compound, symmetry, case, theory, ionisation energy [eV]
Bi3SbTe6, #8, "nanosheet, 1 layer", rev-vdW-DF2, 5.43